Calculated properties

crystal  space group  system  functional  Bader charge of the As atom (defect charge +5) [e]  Bader charge of the As atom (defect charge -1) [e]
stibnite Sb2S3  Pnma  As on S's site, on the 4c site with 3 Sb neighbours at a mean 2.72 Å  r2SCAN+rVV10  0.82  -0.62